Q: What does r2SCAN give for diffusion of interstitial platinum in TiSi₂ (titanium disilicide) (Cmcm) (a < c < b)?
A: The transition-state platinum magnetic moment is 0 Bohr magnetons, the relaxation volume at the saddle point is 26.9 Å^3, the shortest Pt-Si interatomic distance at the saddle point is 2.22 Å and the shortest Pt-Ti interatomic distance at the saddle point is 2.64 Å.